Simulation summary

When a neutral Ga vacancy (next to 8 Ga and 4 Hf) in ScHfGa6 in P4/mmm (32-atom cell, from the pure elements) is calculated with r²SCAN (remark: doubtful), the E_f is 0.38 eV.

When a neutral P interstitial (P_i) in rhombohedral Ba2PPd6Si in R-3m (pure-element reservoirs, 30-atom supercell) is calculated with r²SCAN, the E_f is 0.43 eV.